DFT results

Within r2SCAN meta-GGA, the V_C-V_C complex in 4H-SiC (in its lowest form at each charge) (remark: not checked against measurements) is found to have a charge-state +2 relaxation volume, Fermi level pinned to the valence band edge of -1.4 Å³, an Ω_rel for q = +2 with EF at the conduction-band minimum of -0.7 Å³, a strain derivative of the defect formation energy, dE_f/dε, for biaxial tension in the (001) plane, q = +2, EF at the VBM of 212 meV/%, a strain derivative of the defect formation energy for uniaxial stress along [100] (tensile strain positive), charge state +2, EF at the VBM, minimum over defect orientations of 29 meV/% and a maximum strain derivative of the defect formation energy over orientations, uniaxial tension along [100], charge state +2, Fermi level at the VBM of 113 meV/%. The F_O-As_Si complex in quartz (SiO2) (space group P3221, no. 154) (in its lowest form at each charge) was studied in HSE06 hybrid DFT (remark: energies and stresses disagree on it; not checked against measurements), where its charge-state -2 relaxation volume, Fermi level pinned to the valence band edge equals 10.8 Å³ and its Ω_rel for q = -2 with EF at the conduction-band minimum equals -22.8 Å³. The point defect Ta_Si in β-Si3N4 (space group P63/m, no. 176) (in its lowest form at each charge) was studied in HSE06 hybrid DFT (remark: not checked against measurements), where its relaxation volume ΔV_rel of the 0 charge state equals 10.4 Å³. Within r2SCAN meta-GGA, the point defect W_Hf in polar orthorhombic HfO2 (space group Pca21, no. 29) (in its lowest form at each charge) (remark: not checked against measurements) is found to have a charge-state +2 relaxation volume, Fermi level pinned to the valence band edge of -3.9 Å³, an Ω_rel for q = +2 with EF at the conduction-band minimum of -0.3 Å³, a strain derivative of the defect formation energy, dE_f/dε, for biaxial tension in the (001) plane, q = +2, EF at the VBM of 53 meV/% and a slope of defect formation energy vs. tensile strain, uniaxial stress along [100], charge +2, Fermi level at the valence band edge of -39 meV/%. Within DD-r2SCAN, the Si_Zr-F_O complex in monoclinic ZrO2 (in its lowest form at each charge) (remark: not checked against measurements) is found to have a charge-state +1 relaxation volume, Fermi level pinned to the valence band edge of -2.7 Å³, an Ω_rel for q = +1 with EF at the conduction-band minimum of -2.4 Å³, a strain derivative of the defect formation energy, dE_f/dε, for biaxial tension in the (001) plane, q = +1, EF at the VBM of 215 meV/% and a slope of defect formation energy vs. tensile strain, uniaxial stress along [100], charge +1, Fermi level at the valence band edge of 61 meV/%. The V_O-N_O complex in MgO (in its lowest form at each charge) was studied in HSE06 hybrid DFT (remark: not checked against measurements), where its charge-state -1 relaxation volume, Fermi level pinned to the valence band edge equals 7.0 Å³, its Ω_rel for q = -1 with EF at the conduction-band minimum equals -3.3 Å³, its biaxial strain coefficient of the defect formation energy ((001) plane, tensile positive), lowest value over all orientations, charge state -1, Fermi energy at the valence-band edge equals -102 meV/%, its maximum dE_f/dε over defect orientations for biaxial tensile strain in the (001) plane, q = -1, EF at the VBM equals -93 meV/%, its strain derivative of the defect formation energy for uniaxial stress along [110] (tensile strain positive), charge state -1, EF at the VBM, minimum over defect orientations equals -49 meV/% and its maximum strain derivative of the defect formation energy over orientations, uniaxial tension along [110], charge state -1, Fermi level at the VBM equals -41 meV/%. Within DD-r2SCAN, P on Ge's site next to a vacancy of Si in zinc-blende SiGe (space group F-43m) (an ordered alloy, in its lowest form at each charge) (remark: the spin is unsure; not checked against measurements) is found to have a charge-state -1 relaxation volume, Fermi level pinned to the valence band edge of -16.8 Å³, an Ω_rel for q = -1 with EF at the conduction-band minimum of -14.1 Å³, a strain derivative of the defect formation energy, dE_f/dε, for biaxial tension in the (001) plane, q = -1, EF at the VBM of 118 meV/%, a strain derivative of the defect formation energy for uniaxial stress along [110] (tensile strain positive), charge state -1, EF at the VBM, minimum over defect orientations of 16 meV/% and a maximum strain derivative of the defect formation energy over orientations, uniaxial tension along [110], charge state -1, Fermi level at the VBM of 98 meV/%. Within r2SCAN meta-GGA, Sn on Si's site in diamond cubic Si (space group Fd-3m) (in its lowest form at each charge) is found to have a relaxation volume ΔV_rel of the 0 charge state of 11.7 Å³, a dE_f/dε for biaxial strain in the (001) plane, tension positive, q = 0 of -90 meV/% and a strain derivative of the defect formation energy under uniaxial tension along [110], charge state 0 of -42 meV/%. Within HSE06 hybrid DFT, the Si_C-B_C complex in diamond (C) (in its lowest form at each charge) (remark: the pair may not be bound) is found to have a charge-state -1 relaxation volume, Fermi level pinned to the valence band edge of 10.6 Å³, an Ω_rel for q = -1 with EF at the conduction-band minimum of 9.8 Å³, a strain derivative of the defect formation energy, dE_f/dε, for biaxial tension in the (001) plane, q = -1, EF at the VBM of -549 meV/%, a strain derivative of the defect formation energy for uniaxial stress along [110] (tensile strain positive), charge state -1, EF at the VBM, minimum over defect orientations of -274 meV/% and a maximum strain derivative of the defect formation energy over orientations, uniaxial tension along [110], charge state -1, Fermi level at the VBM of -270 meV/%. The point defect Zn_Ge in rutile GeO2 (in its lowest form at each charge) was studied in DD-r2SCAN (remark: not checked against measurements), where its charge-state -2 relaxation volume, Fermi level pinned to the valence band edge equals 7.7 Å³, its Ω_rel for q = -2 with EF at the conduction-band minimum equals -9.0 Å³, its strain derivative of the defect formation energy, dE_f/dε, for biaxial tension in the (001) plane, q = -2, EF at the VBM equals -168 meV/% and its slope of defect formation energy vs. tensile strain, uniaxial stress along [100], charge -2, Fermi level at the valence band edge equals -44 meV/%. The point defect Cu_Ag in Ag (space group Fm-3m, no. 225) was studied in r2SCAN meta-GGA, where its relaxation volume V_rel calculated with a supercell of 216 lattice sites equals -5.6 Å³, its nearest defect atom–Ag distance equals 2.86 Å and its Q_Bader(Cu), defect atom equals 0.12 e. The V_Ti-In_Ti complex in C54-TiSi2 (in the lowest form on its migration path) was studied in r2SCAN meta-GGA (remark: a rival form or path lies close; not checked against measurements), where its relaxation volume equals 7.6 Å³. Within r2SCAN meta-GGA, off-center Ar on Mo's site in MoSi2 (space group I4/mmm, no. 139) is found to have a relaxation volume V_rel calculated with a supercell of 225 lattice sites of 14.2 Å³, a nearest defect atom–Si distance of 2.26 Å, an off-center displacement of the Ar defect atom of 0.81 Å and a Q_Bader(Ar), defect atom of -0.31 e. Within HSE06 hybrid DFT, the V_O-F_O complex in HfSiO4 (space group I41/amd, no. 141) (in its lowest form at each charge) (remark: not checked against measurements) is found to have a charge-state +3 relaxation volume, Fermi level pinned to the valence band edge of 5.3 Å³, an Ω_rel for q = +3 with EF at the conduction-band minimum of 17.1 Å³, a strain derivative of the defect formation energy, dE_f/dε, for biaxial tension in the (001) plane, q = +3, EF at the VBM of -100 meV/%, a strain derivative of the defect formation energy for uniaxial stress along [100] (tensile strain positive), charge state +3, EF at the VBM, minimum over defect orientations of -88 meV/% and a maximum strain derivative of the defect formation energy over orientations, uniaxial tension along [100], charge state +3, Fermi level at the VBM of -8 meV/%. The point defect S_i in IrAl (space group Pm-3m, no. 221) (most stable site, S next to 2 Al and 3 Ir) was studied in r2SCAN meta-GGA (remark: the real crystal is probably full of vacancies, unlike this ideal one; rough, from a coarse k-mesh), where its relaxation volume equals 25.3 Å³. Within r2SCAN meta-GGA, Ni on Ti's site in α-Ti (space group P63/mmc) (remark: the same calculation in PBEsol missed its lab check) is found to have a relaxation volume of -8.7 Å³, a strain derivative of the formation energy under tensile biaxial strain in the (001) plane of 65 meV/% and a slope of defect formation energy vs. axial tensile strain, uniaxial stress in the [100] direction of 20 meV/%. Within HSE06 hybrid DFT, the point defect N_P in GaP (in its lowest form at each charge) (remark: not checked against measurements) is found to have a relaxation volume ΔV_rel of the 0 charge state of -22.6 Å³, a dE_f/dε for biaxial strain in the (001) plane, tension positive, q = 0 of 141 meV/% and a strain derivative of the defect formation energy under uniaxial tension along [110], charge state 0 of 69 meV/%. Within GGA-PBEsol, interstitial Si in hexagonal La2O3 (space group P-3m1) (in the lowest form on its migration path) (remark: a rival form or path lies close; not checked against measurements) is found to have a relaxation volume ΔV_rel of the 0 charge state of 28.6 Å³. Within r2SCAN meta-GGA, the point defect Co_Si in ZrSi2 (space group Cmcm, no. 63) (the 4c Si site whose nearest neighbor is Si at 2.60 Å) (remark: it's magnetic in only some functionals) is found to have a relaxation volume V_rel calculated with a supercell of 216 lattice sites of -1.5 Å³, a nearest defect atom–Si distance of 2.49 Å, an off-center displacement of the Co defect atom of 0.19 Å, a Q_Bader(Co), defect atom of -0.26 e and a μ_Co of the defect atom (local, > 0 if aligned with the cell moment) of 1.62 Bohr magnetons. The V_Ni-Pt_Ni complex in Ni (in the lowest form on its migration path) was studied in GGA-PBEsol (remark: a rival form or path lies close; the same calculation in RPBE missed its lab check), where its relaxation volume equals 1.5 Å³. The N_i-H_i complex in AlN (in its lowest form at each charge) was studied in r2SCAN meta-GGA (remark: not checked against measurements), where its charge-state +1 relaxation volume, Fermi level pinned to the valence band edge equals 13.2 Å³, its Ω_rel for q = +1 with EF at the conduction-band minimum equals 20.0 Å³, its strain derivative of the defect formation energy, dE_f/dε, for biaxial tension in the (001) plane, q = +1, EF at the VBM equals -173 meV/%, its strain derivative of the defect formation energy for uniaxial stress along [100] (tensile strain positive), charge state +1, EF at the VBM, minimum over defect orientations equals -97 meV/% and its maximum strain derivative of the defect formation energy over orientations, uniaxial tension along [100], charge state +1, Fermi level at the VBM equals -4 meV/%. Within r2SCAN meta-GGA, the point defect Cl_i in Nb (space group Im-3m, no. 229) is found to have a relaxation volume V_rel calculated with a supercell of 216 lattice sites of 19.8 Å³, a nearest defect atom–Nb distance of 2.27 Å and a Q_Bader(Cl), defect atom of -1.25 e. Within HSE06 hybrid DFT, the V_O-Si_Hf complex in ordered Hf0.5Zr0.5O2 (space group Pc, no. 7) (an ordered alloy, in its lowest form at each charge) (remark: not checked against measurements) is found to have a relaxation volume ΔV_rel of the 0 charge state of 5.1 Å³, a dE_f/dε for biaxial strain in the (001) plane, tension positive, q = 0 of -53 meV/% and a strain derivative of the defect formation energy under uniaxial tension along [100], charge state 0 of -39 meV/%. O trapped at a vacancy in Zr (space group P63/mmc, no. 194) (O next to 5 Zr) was studied in r2SCAN meta-GGA (remark: rough, from a coarse k-mesh), where its relaxation volume equals -6.0 Å³.